DFT results

LDA predicts that CdGePBi (space group I2₁2₁2₁, orthorhombic) (remark: without LO-TO splitting) has a top zone-centre optical mode of 324 cm^-1.